First-principles data

## Fe3Al [Fm-3m], Cr substituting for Fe (next to 8 Fe), 1 in 24
BEEF-vdW results
remark: doubtful
near-Fermi-level density of states (DOS, window half-width ≈ 0.4 eV): 1.034 states/eV per atom
spin polarization near the Fermi level: -40.95 %
total magnetization of the cell: 44.23 μ_B
largest single-site spin moment (m_max): 2.451 μ_B

## Ba3Fe2InO9 [P-3m1, trigonal], neutral vacancy on the iron sublattice (V_Fe), 30 atoms/cell
r2SCAN results
remark: doubtful
near-Fermi-level density of states (DOS, window half-width ≈ 0.4 eV): 0.282 states/eV per atom
spin polarization near the Fermi level: -34.66 %
total magnetization of the cell: 8.441 μ_B

## Sr2YCu3O6(101) surface [P4/mmm, tetragonal], 7.1 Å thick film
r2SCAN+D3(BJ)-ATM results
work function Φ: 3.4 eV

## SbS2, bismuth dopant on a sulfur site (Bi_S) (next to 1 Sb) in a sheet, sublattice concentration 1/20
r2SCAN+D4 results
substitution energy: 1.8 eV

## AsTe2(11-20) surface [P-3m1, trigonal], 14.5 Å thick film
HSE06 results
work function Φ: 4.9 eV

## tetragonal LaVO4, platinum dopant on a vanadium site (Pt_V), Pt doping level: 12.5%
TM results
computed energy gap between occupied and unoccupied states: 0.687 eV

## open-framework Si (Si24) [Cmcm, orthorhombic], substitutional silver atom (Ag_Si) (site 1 of 3), Ag doping level: 2.78%
TASK results
largest single-site spin moment (m_max): 0.105 μ_B

## BaCF [C2/m], (010) surface, 6.5 Å film
r2SCAN results
ionization potential: 4.0 eV

## MoIn2SbO8 [Cmmm, orthorhombic], neutral vacancy on the oxygen sublattice (V_O) (next to 2 In and 1 Sb), 24 atoms/cell
PBEsol+DMFT results
remark: not the ground state
largest persistent d-electron local moment in the paramagnet: 0.811 μ_B
largest instantaneous d-shell magnetic moment: 1.637 μ_B

## RuSeTe(010) surface [P2_1/c, monoclinic], 12.3 Å thick film
LAK results
remark: doubtful: it includes the strain energy of another functional's geometry
E_surf: 0.8 J/m^2

## Hf3TiAs4 [P3m1, trigonal], niobium dopant on a titanium site (Nb_Ti), sublattice concentration 1/4
optB88-vdW results
near-Fermi-level density of states (DOS, window half-width ≈ 0.4 eV): 0.395 states/eV per atom

## Pb4CdS3Se2(11-20) surface [R3m, rhombohedral], 4.2 Å thick film
HSE06 results
E_surf: 0.1 J/m^2

## Cr3Pt5 [Cmmm, orthorhombic]
r2SCAN results
volume: 15 Å³/atom

## SrMg2PtGa, (100) film, about 9 Å thick
HSE06 results
computed E_g: 0.0 eV

## CdI2-type SiS2, nanosheet, 3L
LDA results
directionally averaged hole effective mass (harmonic mean): 0.332 m0

## Mg2SSe(100) surface [Pmmn, orthorhombic], 7.5 Å thick film
r2SCAN results
ionization potential: 5.4 eV

## Ba2MgSi2O7 [C2/c], Sn substituting for Si, 1 in 8
HSE06 results
computed widest band gap in the vicinity of the Fermi level: 5.431 eV
computed energy gap between occupied and unoccupied states: 5.431 eV
experiment: Ba2MgSi2O7 (phase not stated): band gap 7.44 eV (approximate, host of Eu-doped phosphor, photoluminescence excitation)

## KB3S5 [P1], Te substituting for S (site 2 of 5), 1 in 20
DD-RSH-CAM results
computed widest band gap in the vicinity of the Fermi level: 3.793 eV
computed energy gap between occupied and unoccupied states: 3.793 eV

## Cs3VO2S2(100) surface [Imm2, orthorhombic], 16.3 Å thick film
PBEsol results
⟨d_NN⟩: 2.251 Å
film thickness (nucleus to nucleus): 14.06 Å
minimum atomic pair distance r_min: 1.661 Å

## YNiF5 [C2/c, monoclinic]
r2SCAN results
remark: not the ground state; doubtful
conduction-band effective mass: 3.64 m0

## Mg2MnCl6 [C2/m], sheet, 1 layer
HSE06 results
conduction-band effective mass: 1.24 m0

## Sn5Ge3Si6 [P1], neutral Sn-on-Si antisite (next to 2 Ge, 1 Si and 1 Sn), 28-atom cell, from the pure elements
PBEsol results
defect formation energy: 0.0 eV

## SrPd2Bi [Pmmn, orthorhombic]
r2SCAN results
volume: 25 Å³/atom

## Ca2CuO3 [Immm, orthorhombic]
vdW-DF2 results
near-Fermi-level density of states (DOS, window half-width ≈ 0.4 eV): 0.134 states/eV per atom